{"formula": "amorphous InGaZnO4 of low density (5.24 g/cm³)", "case": "Zn atom (neighbours O at 1.88, 1.92, 1.96 and 2.37 Å; nearest metal Ga at 2.90 Å), defect-free, quenched sample 7", "xc": "HSE06 ΔSCF on r²SCAN geometries", "remark": "not checked against measurements; a learned potential made the glass", "Zn 2p chemical shift in binding energy, referenced to the average of all Zn sites in the defect-free film [eV]": 0.68}